Within DFT-PBEsol, a single In adatom on W(211) (remark: the same calculation in r2SCAN+rVV10 missed its lab check on barriers) is found to have an adatom migration barrier for hopping in the most favourable direction of 0.265 eV and an Ed (hopping, second easiest direction) of 1.237 eV.